First-principles data

With LDA, we obtain for BSe (R-3m, no. 166) (under 3 GPa) a directional harmonic mean hole mass ⟨1/m_h*⟩⁻¹ of 0.486 m_0.
Calculations on MgHfPb2O6 (F-43m, no. 216) with AM05 (remark: doubtful) yield a directional harmonic mean hole mass ⟨1/m_h*⟩⁻¹ of 1.679 m_0.
With r²SCAN, we obtain for SrCaS2O8 (R-3, no. 148) (-0.8% [0001] uniaxial strain) a directional harmonic mean hole mass ⟨1/m_h*⟩⁻¹ of 2.906 m_0, a ΔE vs. the undeformed cell of 0.211 meV atom⁻¹ and a uniaxial stress (tension positive) of -0.403 GPa.
Calculations on MgO2 (Pa-3) with PBEsol (remark: doubtful) yield a directional harmonic mean hole mass ⟨1/m_h*⟩⁻¹ of 3.711 m_0.
Calculations on Cu2HfSSe2 (C2/m, no. 12) with BEEF-vdW (remark: doubtful) yield a directional harmonic mean hole mass ⟨1/m_h*⟩⁻¹ of 0.860 m_0.
With r²SCAN, we obtain for Sr3Ca5Ni2S12 (R32) (-0.8% biaxial strain in the (11-20) plane) a directional harmonic mean hole mass ⟨1/m_h*⟩⁻¹ of 0.724 m_0, a ΔE vs. the undeformed cell of 1.003 meV atom⁻¹ and a ⟨σ_∥⟩ (tension positive) of -0.807 GPa.
Calculations on CO14 (R-3m, no. 166) with rVV10 (remark: doubtful) yield a directional harmonic mean hole mass ⟨1/m_h*⟩⁻¹ of 7.984 m_0.
With LDA, we obtain for GeBi2Sb2Te7 (P-3m1, no. 164) (remark: doubtful: the gap is so narrow that the bands may be inverted) a directional harmonic mean hole mass ⟨1/m_h*⟩⁻¹ of 0.052 m_0.
Calculations on BaPbAl4Se4Te4 (C222, no. 21) with N12 yield a directional harmonic mean hole mass ⟨1/m_h*⟩⁻¹ of 0.499 m_0 and a median of the energy distribution of optical transitions of 4.390 eV.
Calculations on Na3PO4 (I-42m, no. 121) with AM05 (remark: doubtful) yield a directional harmonic mean hole mass ⟨1/m_h*⟩⁻¹ of 6.628 m_0.
With PBEsol, we obtain for CsCrS2O8 (P-3, no. 147) (remark: doubtful) a directional harmonic mean hole mass ⟨1/m_h*⟩⁻¹ of 7.557 m_0.
Calculations on KIBr2 (P6_3/mmc, no. 194) with PBEsol yield a directional harmonic mean hole mass ⟨1/m_h*⟩⁻¹ of 1.880 m_0, an elastic stiffness coefficient c11 of 8.52 GPa, an elastic stiffness coefficient c12 of 6.35 GPa, an elastic stiffness coefficient c13 of 8.59 GPa and an elastic stiffness coefficient c33 of 21.78 GPa.
With AM05, we obtain for Ca4H6BrCl (C2/m) (+3% uniaxial strain along [010], other dimensions held) a directional harmonic mean hole mass ⟨1/m_h*⟩⁻¹ of 0.215 m_0.
With PBEsol, we obtain for pyrite-type PtN2 a directional harmonic mean hole mass ⟨1/m_h*⟩⁻¹ of 0.276 m_0.
Calculations on KHBr2 (I4/mcm) with BEEF-vdW yield a directional harmonic mean hole mass ⟨1/m_h*⟩⁻¹ of 1.270 m_0, a modulus of rigidity (Hill average) of 6.36 GPa, a Young's modulus (Voigt–Reuss–Hill average) of 16.17 GPa, an elastic stiffness coefficient c11 of 22.24 GPa and an elastic stiffness coefficient c12 of 12.47 GPa.
With rev-vdW-DF2, we obtain for Ga2B2N3As (Imm2, no. 44) (remark: doubtful) a directional harmonic mean hole mass ⟨1/m_h*⟩⁻¹ of 0.630 m_0.
With AM05, we obtain for Ag2ZnSiO4 (I-4, no. 82) (remark: doubtful) a directional harmonic mean hole mass ⟨1/m_h*⟩⁻¹ of 2.177 m_0.
With r²SCAN, we obtain for LiP3O8 (C2/m, no. 12) a directional harmonic mean hole mass ⟨1/m_h*⟩⁻¹ of 1.733 m_0 and a median of the energy distribution of optical transitions of 13.84 eV.
With PBEsol, we obtain for scheelite-type CaMoO4 (I41/a) (+0.8% biaxial strain in the (100) plane) a directional harmonic mean hole mass ⟨1/m_h*⟩⁻¹ of 2.084 m_0, a ΔE vs. the undeformed cell of 0.486 meV atom⁻¹ and a ⟨σ_∥⟩ (tension positive) of 1.016 GPa.
Calculations on Cs2SrSnGeTe4 (Cm, no. 8) (at the lattice parameters of Cs2SrSnGeSe4) with PBEsol yield a directional harmonic mean hole mass ⟨1/m_h*⟩⁻¹ of 0.408 m_0.
With AM05, we obtain for Cs2UO4 (Cmmm, no. 65) a directional harmonic mean hole mass ⟨1/m_h*⟩⁻¹ of 2.432 m_0.
With r2SCAN+rVV10, we obtain for SnO (Pca2_1, no. 29) (-1.5% [100] uniaxial strain) a directional harmonic mean hole mass ⟨1/m_h*⟩⁻¹ of 0.847 m_0, a median of the energy distribution of optical transitions of 4.504 eV, a ΔE vs. the undeformed cell of 0.998 meV atom⁻¹ and a uniaxial stress (tension positive) of -0.858 GPa.
With SCAN, we obtain for Sn3GeSi2 (C222_1, no. 20) a directional harmonic mean hole mass ⟨1/m_h*⟩⁻¹ of 0.051 m_0 and a ΔE vs. I-4m2 order of -0.462 meV atom⁻¹.
Calculations on BeCd3S2Se2 (R3m, no. 160) with HLE16 yield a directional harmonic mean hole mass ⟨1/m_h*⟩⁻¹ of 0.637 m_0.